First-principles data

r2SCAN + spin-orbit coupling run on GaSiO3 (P-31m), holes finished: highest power factor over relaxation time (with a coefficient of at least 100 microvolt per K, 300 K) = 5.2 ×10¹⁰ W/(m K² s), highest power factor over relaxation time (with a coefficient of at least 100 microvolt per K, 600 K) = 23 ×10¹⁰ W/(m K² s)